Crystal & Space group & Case & Theory & Remark & Result \\
\hline
bixbyite indium sesquioxide & No. 206 & O_i center, charge -1, spin 1/2, about C1 symmetry, nucleus: In with 7 O at 2.15 to 2.33 Å, 2.15 Å from the atom with the most spin & DD-PBE0 on HSE06 geometries & this charge is never the stable one & quadrupole coupling eQVzz/h of ¹¹⁵In 136 MHz; net spin on the atom (in its Voronoi cell) -0.006 electrons \\
monoclinic indium gallium zinc oxide & No. 10 & (V_In + Si_Ga) complex, Ga and Zn ordered in rows, charge -1, spin 1/2, on the In site with 6 O at a mean 2.19 Å, about C1 symmetry, nucleus: In with 6 O at 2.09 to 2.26 Å, 2.24 Å from the atom with the most spin & hybrid DFT (HSE06) & - & quadrupole coupling eQVzz/h of ¹¹⁵In 153 MHz; field-gradient asymmetry η 0.56; net spin on the atom (in its Voronoi cell) -0.005 electrons; net s spin on the atom (in its PAW sphere) -0.003 electrons; net p spin on the atom (in its PAW sphere) -0.005 electrons \\